Simulation summary

Task: estimate the r2SCAN+rVV10 result for the etch step (*Si)GeH2F + H(g) → *Si• + GeH3F(g) (H• breaking the last Ge-Si back bond, from the Ge side) on H-Si(111) surface with each top Si atom singly terminated (cell area 1.15 nm²) (remark: not checked against measurements).
Answer: adsorption energy before reaction (negative if bound) -0.04 eV, reaction energy (from the separated reactants to the separated products) -0.80 eV, reaction energy (from the separated reactants to the adsorbed products, before desorption) -1.04 eV and desorption energy of the gaseous product 0.25 eV

Q: What does rev-vdW-DF2//r2SCAN+rVV10 give for the etch step (*O)2(*S)SiF + HF(g) → (*O)(*S)SiF2 + *OH (HF breaking the Si-O back bond; S in place of one of the site's O neighbours) on α-cristobalite SiO₂(101) with 4.9 ≡Si-OH per nm² (one OH per surface Si bearing it) (1.63 nm² supercell) (remark: not checked against measurements)?
A: The adsorption energy before reaction (negative if bound) is -0.66 eV, the reaction energy (from the separated reactants to the product) is 0.14 eV and the reaction energy (from the separated reactants to the product, at the best site found) is -0.26 eV.

Task: estimate the RPBE//r2SCAN+rVV10 result for the reaction O-H* + SiMe3(NEt2) → O-SiMe3* + HNEt2 (first ligand exchange) on hydroxylated monoclinic HfO2(-111), with 2.3 terminal OH and 2.3 bridging OH per nm² (1.31 nm² cell) (remark: not checked against measurements).
Answer: adsorption energy before reaction (negative if bound) 0.52 eV, reaction energy (from the separated reactants to the separated products) -0.33 eV, reaction energy (from the separated reactants to the separated products, at the best site found) -0.50 eV, reaction energy (from the separated reactants to the adsorbed products, before desorption) 0.78 eV and desorption energy of the gaseous product -1.11 eV

Task: estimate the RPBE//r2SCAN+rVV10 result for the reaction SiH3Cl(g) → SiH2Cl* + H* (dissociative adsorption; SiH2Cl goes to the Ge atom and H to the Si atom) at the two atoms of one dimer (bare Si and bare Ge) on H/Si(001)-(2×1), H-covered everywhere but the reaction site (2.36 nm² supercell) (remark: not checked against measurements).
Answer: adsorption energy before reaction (negative if bound) 0.01 eV and reaction energy (from the separated reactants to the product) -1.45 eV

Task: estimate the RPBE//r2SCAN+rVV10 result for the etch step (*C)3SiH + CH3(g) → (*C)3Si• + CH4(g) (CH3• taking H) on 4H-SiC(0001) with a monolayer of H (one on each outermost Si atom) (cell area 0.98 nm²) (remark: not checked against measurements; on the hexagonally stacked one of this polytype's two terraces).
Answer: adsorption energy before reaction (negative if bound) 0.03 eV, reaction energy (from the separated reactants to the separated products) -0.92 eV, reaction energy (from the separated reactants to the adsorbed products, before desorption) -0.89 eV and desorption energy of the gaseous product -0.03 eV

Q: What does r2SCAN+rVV10 give for the reaction O-H* + SnMe4 → O-SnMe3* + CH4 (first ligand exchange) on amorphous InGaZnO4 with 6.9 OH per nm² (1.16 nm² cell) (remark: not checked against measurements; one patch of a glass that a learned potential made)?
A: The adsorption energy before reaction (negative if bound) is -0.73 eV, the reaction energy (from the separated reactants to the separated products) is -1.40 eV, the reaction energy (from the separated reactants to the adsorbed products, before desorption) is -1.42 eV and the desorption energy of the gaseous product is 0.02 eV.

Task: estimate the RPBE//r2SCAN+rVV10 result for the reaction O-SiMe3* + Al2Me6 → O-Al2Me5* + SiMe4 (inhibitor's displacement; following O-H* + SiMe3(NMe2) → O-SiMe3* + HNMe2; the grafted Si is bonded to one O of the surface) on hydroxylated α-Al₂O₃(0001) with 15.3 bridging OH/nm² (1.37 nm² supercell) (remark: not checked against measurements).
Answer: adsorption energy before reaction (negative if bound) 0.41 eV and reaction energy (from the separated reactants to the separated products, at the best site found) -0.93 eV

Task: estimate the r2SCAN+rVV10 result for the reaction SiH4(g) → SiH3* + H* (dissociative adsorption; SiH3 goes to the Ge atom and H to the Ga atom) at the two atoms of one dimer (bare Ge and bare Ga) on clean Ge(001)-2×1 (2.56 nm² cell) (remark: not checked against measurements).
Answer: adsorption energy before reaction (negative if bound) -0.32 eV and reaction energy (from the separated reactants to the product) -0.98 eV

Task: estimate the RPBE//r2SCAN+rVV10 result for the reaction Si2H6(g) → SiH3* + SiH3* (dissociative adsorption) at the two atoms of one dimer (bare Si and bare Si) on otherwise H-covered Si(001)-2×1, with one As atom in the nearest like top site that isn't bonded to the site (no H on As, 2.36 nm² cell) (remark: not checked against measurements).
Answer: adsorption energy before reaction (negative if bound) 0.12 eV and reaction energy (from the separated reactants to the product) -1.90 eV

Task: estimate the rev-vdW-DF2//r2SCAN+rVV10 result for the reaction O-Hf(NMe2)3* + H2O → O-Hf(NMe2)2(OH)* + HNMe2 (co-reactant's ligand exchange; following O-H* + Hf(NMe2)4 → O-Hf(NMe2)3* + HNMe2; the grafted Hf is bonded to two O and one OH of the surface) on hydroxylated m-ZrO₂(001) (7.5 bridging OH nm⁻²) (1.07 nm² supercell) (remark: not checked against measurements).
Answer: adsorption energy before reaction (negative if bound) -0.81 eV, reaction energy (from the separated reactants to the separated products) -0.30 eV, reaction energy (from the separated reactants to the separated products, at the best site found) -0.95 eV, reaction energy (from the separated reactants to the adsorbed products, before desorption) -0.96 eV and desorption energy of the gaseous product 0.67 eV

Task: estimate the rev-vdW-DF2//r2SCAN+rVV10 result for the etch step (*Ge)2(*GeH)GeH + CF2(g) → (*Ge)2GeH-CF2-*GeH (CF2 inserting into the Ge-Ge dimer bond) on (2×1) Ge(100) with one hydrogen atom chemisorbed on each atom of the surface dimers (cell area 1.28 nm²) (remark: not checked against measurements).
Answer: adsorption energy before reaction (negative if bound) -0.16 eV and reaction energy (from the separated reactants to the product) -2.01 eV

Task: estimate the r2SCAN+rVV10 result for the reaction O-H* + SnMe(NMe2)3 → O-SnMe(NMe2)2* + HNMe2 (first ligand exchange) on β-Ga₂O₃(010), hydroxylated, terminal OH 5.8 nm⁻², bridging OH 5.8 nm⁻² (1.37 nm² supercell) (remark: not checked against measurements).
Answer: adsorption energy before reaction (negative if bound) -1.23 eV, reaction energy (from the separated reactants to the separated products) -0.86 eV, reaction energy (from the separated reactants to the separated products, at the best site found) -1.81 eV, reaction energy (from the separated reactants to the adsorbed products, before desorption) -1.98 eV and desorption energy of the gaseous product 1.12 eV

Q: What does rev-vdW-DF2//r2SCAN+rVV10 give for the reaction N-H* + Si2H6 → N-SiH3* + SiH4 (first ligand exchange) on β-Si3N4(0001) with 6.0 NH2 and 6.0 NH per nm² (1.50 nm² cell) (remark: not checked against measurements)?
A: The adsorption energy before reaction (negative if bound) is -0.26 eV, the reaction energy (from the separated reactants to the separated products) is -0.66 eV, the reaction energy (from the separated reactants to the adsorbed products, before desorption) is -0.83 eV and the desorption energy of the gaseous product is 0.16 eV.

Q: What does rev-vdW-DF2//r2SCAN+rVV10 give for the ligand transfer Cl* + CF3COOH → CF3COO* + HCl, which hands CF3COO to a top Cu atom (originally bonded to 3 Cl) on CuCl(110) facet (1.60 nm² supercell) (remark: not checked against measurements; the whole slab distorted, so it may not be the real surface)?
A: The adsorption energy before reaction (negative if bound) is -0.52 eV and the reaction energy (from the separated reactants to the separated products, in the surface's lowest form found) is 0.57 eV.

Task: estimate the HSE06-D3(BJ)//r2SCAN+rVV10 result for the reaction AsH3(g) → AsH2* + H* (dissociative adsorption) at the two atoms of one dimer (bare As and bare As) on clean InAs(001)-β2(2×4) (topmost dimer, cell area 2.96 nm²) (remark: not checked against measurements).
Answer: adsorption energy before reaction (negative if bound) -0.71 eV and reaction energy (from the separated reactants to the product) -0.09 eV

Q: What does r2SCAN+rVV10 give for the ligand transfer F* + AlCl(CH3)2 → CH3* + AlFCl(CH3), which hands CH3 to a top Zn atom (originally bonded to 4 F and 1 O) on fluorinated hexagonal wurtzite (P6_3mc) ZnO(101̄0) with 11.9 F/nm² (1.34 nm² supercell) (remark: not checked against measurements; the surface is metastable, as it has a lower form)?
A: The adsorption energy before reaction (negative if bound) is -2.04 eV, the reaction energy (from the separated reactants to the separated products) is -0.37 eV, the reaction energy (from the separated reactants to the adsorbed products, before desorption) is -2.39 eV, the desorption energy of the gaseous product is 2.01 eV and the reaction energy (from the separated reactants to the separated products, in the surface's lowest form found) is -0.55 eV.